r2SCAN meta-GGA predicts that LaPt [P63/mmc] has an average volume per atom of 26.7 Å3/atom.
SevenNet-0 (machine-learned potential) predicts that Y2CoPdC [P4/mmm] (-1% biaxial strain in the (001) plane) has an average volume per atom of 17.5 Å3/atom.